{"compound": "NbP2S8", "space_group": "P-4n2", "system": "(101) surface, ending in S (out of PS) over P, from the bulk band edges", "method": "r²SCAN", "ionisation energy [eV]": 5.80}
{"compound": "Zr2Nb2C3", "space_group": "C2/m", "system": "(001) surface, ending in Nb over C", "method": "r²SCAN", "WF [eV]": 3.58}
{"compound": "Ti3SiN", "space_group": "Cmcm", "system": "V_Si^0 defect, μ_Si at the Si-rich limit", "method": "r²SCAN", "ΔEf [eV]": 3.41}
{"compound": "BiCuW2O8", "space_group": "P-1", "system": "interstitial H", "method": "r²SCAN with HSE06 band edges", "(+/0) defect level above the top of the valence band [eV]": 1.68, "(+/0) defect level below the bottom of the conduction band [eV]": 0.67, "(0/-) defect level above the top of the valence band [eV]": 1.84, "(0/-) defect level below the bottom of the conduction band [eV]": 0.51}
{"compound": "ZnAs", "space_group": "Pbca", "system": "As vacancy", "method": "r²SCAN with HSE06 band edges", "(+/-) defect level above the top of the valence band [eV]": 0.29, "(+/-) defect level below the bottom of the conduction band [eV]": 0.61, "(-/2-) defect level above the top of the valence band [eV]": 0.38, "(-/2-) defect level below the bottom of the conduction band [eV]": 0.52, "(2-/3-) defect level above the top of the valence band [eV]": 0.45, "(2-/3-) defect level below the bottom of the conduction band [eV]": 0.45}
{"compound": "B4 MgSe", "system": "Al_Mg defect, at the chemical potential limit most favorable to the defect", "method": "r²SCAN+rVV10 with HSE06 band edges", "remark": "further charges may be stable", "defect formation energy at the valence band maximum (q = +1) [eV]": -2.13, "defect formation energy at the valence band maximum (q = -1) [eV]": 5.14}
{"compound": "SrCu2GeS4", "space_group": "P3_221", "system": "Mg_Cu defect, at the chemical potential limit most favorable to the defect", "method": "r²SCAN with HSE06 band edges", "remark": "further charges may be stable", "formation energy with the Fermi level at midgap [eV]": 1.09}
{"compound": "Ag3PS4", "space_group": "Pmn2_1", "system": "As_S defect, 4b lattice site, (x, y, z) = (0.22, 0.66, 0.57), growth limit where this defect forms most easily", "method": "r²SCAN with HSE06 band edges", "remark": "further charges may be stable", "formation energy with the Fermi level at midgap [eV]": 0.95}
{"compound": "Au4SnBi5", "space_group": "C2/m", "method": "r²SCAN+rVV10", "Au–Bi nearest-neighbor distance [Å]": 2.81, "Au–Sn nearest-neighbor distance [Å]": 2.86}
{"compound": "ordered ferroelectric HfZrO4", "system": "interstitial B diffusion, -1 charge state", "method": "RPA+ on r²SCAN's orbitals", "remark": "this method missed its lab check", "migration energy Em parallel to [0 0 1] [eV]": 1.55}
{"compound": "Ge", "system": "(V_Ge–Ga_Ge) defect complex", "method": "r²SCAN", "minimum energy found with respect to the nearest pair for charge -1 and defect–defect distance 4.01 Å [eV]": 0.35, "minimum energy found with respect to the nearest pair for charge -1 and defect–defect distance 4.71 Å [eV]": 0.45, "minimum energy found with respect to the nearest pair for charge -1 and defect–defect distance 5.68 Å [eV]": 0.42}
{"compound": "ErAl2", "space_group": "Fd-3m", "system": "(100) surface, ending in 2 Al over Er and, on the other side, ending in Er over 2 Al", "method": "r²SCAN", "mean surface energy γ [J m⁻²]": 1.62, "mean direction-averaged surface stress (tensile positive) [N/m]": 1.5}
{"compound": "CaCuN", "space_group": "P42/mmc", "system": "Li on Ca's site, in the growth that favours it most", "method": "r²SCAN with HSE06 band edges", "formation energy with the Fermi level at midgap [eV]": 1.90}
{"compound": "CrTiTe4", "space_group": "C2/m", "method": "r²SCAN+rVV10", "enthalpy of formation [eV atom⁻¹]": -0.59}
{"compound": "CuZn2AlSe4", "space_group": "I-42m", "system": "Zn_Al defect, at the chemical potential limit most favorable to the defect", "method": "r²SCAN with HSE06 band edges", "formation energy with the Fermi level at midgap [eV]": -0.01}
{"compound": "Ga0.244In0.756Sb", "space_group": "F-43m", "system": "random alloy", "method": "r²SCAN+rVV10", "average gallium–antimony nearest-neighbour (NN) separation [Å]": 2.67, "average indium–antimony nearest-neighbour (NN) separation [Å]": 2.82}